Task: estimate the r2SCAN on HSE06 geometries result for the Liᵢ-Ba_Hf associate in m-hafnium oxide (charge 0, spin 1/2, about C1 symmetry, nucleus: Hf with 7 O at 2.02 to 2.22 Å, 2.17 Å from the atom with the most spin) (remark: this charge is never the stable one; the isotropic part lacks core polarization).
Answer: isotropic ¹⁷⁷Hf hyperfine coupling a -11.3 MHz and axial ¹⁷⁷Hf hyperfine coupling b (A∥ = a + 2b) -0.59 MHz